{"formula": "Si6C5Ge", "sg": "Pm", "case": "P substituting for C (site 5 of 5), 20% P", "xc": "GGA-PBEsol", "DOS within ~0.4 eV of E_F [states/eV per atom]": 0.158}
{"formula": "Nb2WAlC2", "sg": "P3m1", "xc": "TM", "DOS within ~0.4 eV of E_F [states/eV per atom]": 0.424}
{"formula": "MnAl (manganese aluminum)", "sg": "Pm-3m", "case": "Co_Al, 1 in 16", "xc": "HSEsol", "DOS within ~0.4 eV of E_F [states/eV per atom]": 0.305, "spin polarization near E_F [%]": -43.47, "total spin magnetic moment of the cell [Bohr magnetons]": 59.38, "maximum local spin moment [Bohr magnetons]": 3.813}
{"formula": "AgGaSn2", "sg": "P4/mmm", "case": "Ge_Sn, 25% Ge", "xc": "r²SCAN", "DOS within ~0.4 eV of E_F [states/eV per atom]": 0.347}
{"formula": "HfAu2Al", "sg": "Fm-3m", "case": "Pt substituting for Au, 1 in 16", "xc": "r2SCAN+SOC", "remark": "doubtful", "DOS within ~0.4 eV of E_F [states/eV per atom]": 0.255}
{"formula": "Sc4Si3", "sg": "I-43d", "case": "neutral Vac_Si, 28-atom cell", "xc": "GGA-PBEsol", "DOS within ~0.4 eV of E_F [states/eV per atom]": 0.720}
{"formula": "Nb2MoAl", "sg": "Ama2", "xc": "r²SCAN", "DOS within ~0.4 eV of E_F [states/eV per atom]": 1.046}
{"formula": "ordered Ba0.75Sr0.25", "sg": "P-6m2", "case": "La_Ba (next to 12 Ba), 1 in 27", "xc": "WC", "DOS within ~0.4 eV of E_F [states/eV per atom]": 1.470}
{"formula": "TaSn4S7Se3", "sg": "P3m1", "case": "Ga_Sn (site 3 of 4), 1 in 12", "xc": "rVV10", "DOS within ~0.4 eV of E_F [states/eV per atom]": 0.264}
{"formula": "HfTaNbN3", "sg": "P3m1", "xc": "r2SCAN+SOC", "DOS within ~0.4 eV of E_F [states/eV per atom]": 0.269}
{"formula": "YRhBi2", "sg": "P4/nmm", "xc": "HSE", "DOS within ~0.4 eV of E_F [states/eV per atom]": 0.529}
{"formula": "Hf4TaSe10", "sg": "P-3m1", "case": "neutral Hf_Se (site 3 of 5), 45-atom cell", "xc": "r2SCAN+D3(BJ)", "DOS within ~0.4 eV of E_F [states/eV per atom]": 0.377}
{"formula": "Zr2TiNbN4", "sg": "P4mm", "xc": "rMS-RPBEl", "DOS within ~0.4 eV of E_F [states/eV per atom]": 0.368}
{"formula": "Ta3WS7Se", "sg": "Cm", "case": "Cl_S (site 2 of 7), 1 in 21", "xc": "r²SCAN", "DOS within ~0.4 eV of E_F [states/eV per atom]": 0.465}
{"formula": "Pd2AuZn", "sg": "P4/mmm", "xc": "HSE03+SOC", "DOS within ~0.4 eV of E_F [states/eV per atom]": 0.232}
{"formula": "filled skutterudite SrPt4Ge12", "case": "Si_Ge, 8.33% Si", "xc": "r2SCAN+SOC", "DOS within ~0.4 eV of E_F [states/eV per atom]": 0.445}
{"formula": "Ba2Pt4Ga3Sb", "sg": "C222", "xc": "HISS", "DOS within ~0.4 eV of E_F [states/eV per atom]": 0.299}
{"formula": "Ca2Sc2Sb2P", "sg": "I4/mmm", "case": "neutral Vac_Ca, 35-atom cell", "xc": "HSEsol", "DOS within ~0.4 eV of E_F [states/eV per atom]": 0.360}
{"formula": "Ba3ZrRu2O9", "sg": "P63/mmc", "case": "W_Ru, 1 in 4", "xc": "GGA-PBEsol", "DOS within ~0.4 eV of E_F [states/eV per atom]": 0.348}
{"formula": "Ga6NAs4Sb", "sg": "Cm", "case": "neutral Vac_As (site 4 of 4), 36-atom cell", "xc": "LDA", "DOS within ~0.4 eV of E_F [states/eV per atom]": 0.140}
{"formula": "MgCuMn3O8", "sg": "C2/m", "case": "Bi_Mn (site 1 of 2), 1 in 6", "xc": "r²SCAN", "DOS within ~0.4 eV of E_F [states/eV per atom]": 0.211, "spin polarization near E_F [%]": 34.07, "total spin magnetic moment of the cell [Bohr magnetons]": 16.02, "maximum local spin moment [Bohr magnetons]": 2.802}
{"formula": "Ni6Cu4Sn3Bi", "sg": "Cm", "case": "Sb_Sn (8-fold site), 1 in 9", "xc": "vdW-DF2", "remark": "doubtful: the cells may differ in a second way, such as a distortion that only some of them made, so their differences needn't come from the stated change", "DOS within ~0.4 eV of E_F [states/eV per atom]": 0.552}
{"formula": "TaNb7N5", "sg": "Amm2", "case": "neutral Vac_Nb (site 2 of 4), 26-atom cell", "xc": "HSE", "DOS within ~0.4 eV of E_F [states/eV per atom]": 0.346}
{"formula": "YZr2Cu9", "sg": "R-3m", "case": "neutral Cu vacancy (site 2 of 3), 36-atom cell", "xc": "r²SCAN", "DOS within ~0.4 eV of E_F [states/eV per atom]": 0.701}
{"formula": "Sc4SnSe3", "sg": "Cmmm", "xc": "GGA-PBEsol", "DOS within ~0.4 eV of E_F [states/eV per atom]": 0.467}
{"formula": "AuCuNi3Sn2", "sg": "P1", "xc": "GGA-PBEsol", "DOS within ~0.4 eV of E_F [states/eV per atom]": 0.668}
{"formula": "Fe2Pd8Sb", "sg": "C2/m", "xc": "HSE", "DOS within ~0.4 eV of E_F [states/eV per atom]": 0.390, "spin polarization near E_F [%]": -36.89, "maximum local spin moment [Bohr magnetons]": 3.759}
{"formula": "Mg7In2Ga", "sg": "P3m1", "xc": "GGA-PBEsol", "DOS within ~0.4 eV of E_F [states/eV per atom]": 0.364}
{"formula": "Sc3PdAg2", "sg": "P4/mmm", "case": "neutral Vac_Pd, 24-atom cell", "xc": "optB88-vdW", "DOS within ~0.4 eV of E_F [states/eV per atom]": 1.007}
{"formula": "Nb10Si6C", "sg": "P-31m", "xc": "rMS-RPBEl", "DOS within ~0.4 eV of E_F [states/eV per atom]": 0.460}
{"formula": "YNi5B2", "sg": "Immm", "case": "neutral Y vacancy, 32-atom cell", "xc": "HSE", "DOS within ~0.4 eV of E_F [states/eV per atom]": 0.331}
{"formula": "Ag6InGa8", "sg": "R-3", "case": "neutral In-on-Ga antisite (10-fold site), 30-atom cell", "xc": "HISS", "remark": "doubtful", "DOS within ~0.4 eV of E_F [states/eV per atom]": 0.224}